DFT results

r2SCAN molecular dynamics run on MgO in Fm-3m, O recoil, primary knock-on atom with 6 bonds to Mg, directed along [0.63 1 -0.58], 40° from head-on with a bonded neighbor, aimed 0.9 Å wide of the Mg atom 3.5 Å ahead, 184-atom system at 0 K (remark: this method missed its lab check in oxides; from the kinematics of one head-on collision with a free atom) finished: minimum incident Xe ion energy to transfer the threshold displacement energy (any surviving defect) = 200 eV, electron beam energy threshold for any lasting displacement damage = 405 keV
r2SCAN molecular dynamics run on HfO2, recoiling Hf atom, monoclinic baddeleyite structure, axes a < b < c, β = 99°, bonded to 7 O, 192-atom cell at 0 K, kicked along [-0.66 0.46 -1], 10° from pointing at a bonded neighbour, on a line that passes 0.4 Å from the O atom 2.2 Å ahead (remark: this method missed its lab check in oxides; from the kinematics of one head-on collision with a free atom) finished: minimum incident Xe ion energy to transfer the threshold displacement energy (any surviving defect) = 60.4 eV, electron beam energy threshold for any lasting displacement damage = 1760 keV
r2SCAN molecular dynamics run on WSe2, W recoil, 2H, bonded to 6 Se, 150-atom periodic cell, 0 K, lattice optimised with r2SCAN+rVV10, four-index PKA direction [-0.32 1 -0.68 -0.47], 16° from the closest bond, path 0.7 Å from the Se atom lying 2.4 Å ahead (remark: not checked against measurements; the damage lies in a narrow window, as a stronger kick left none; from the kinematics of one head-on collision with a free atom) finished: minimum incident Xe ion energy to transfer the threshold displacement energy (any surviving defect) = 29.2 eV, electron beam energy threshold for any lasting displacement damage = 1130 keV
r2SCAN molecular dynamics run on WS2, S recoil, 2H stacking, PKA with 3 bonded W, 150-atom cell, 0 K, lattice from r2SCAN+rVV10, launched along [-1 0.24 0.76 0.03] (38° from a bonded neighbour), path 0.9 Å from the S atom 3.0 Å in front (remark: not checked against measurements; from the kinematics of one head-on collision with a free atom) finished: minimum incident Xe ion energy to transfer the threshold displacement energy (any surviving defect) = 31.2 eV, electron beam energy threshold for any lasting displacement damage = 234 keV
r2SCAN molecular dynamics run on Sb2Te3, recoiling Te atom, tetradymite structure, bonded to 6 Sb, 140-atom cell at 0 K, at r2SCAN+rVV10's lattice, kicked about 3° off [11-20], 45° from pointing at a bonded neighbour, on a line that passes 0.2 Å from the Te atom 4.3 Å ahead (remark: not checked against measurements; may depend on the cell's size, as an interstitial ended nearer an image of its vacancy; from the kinematics of one head-on collision with a free atom) finished: minimum incident Xe ion energy to transfer the threshold displacement energy (any surviving defect) = 21.6 eV, electron beam energy threshold for any lasting displacement damage = 732 keV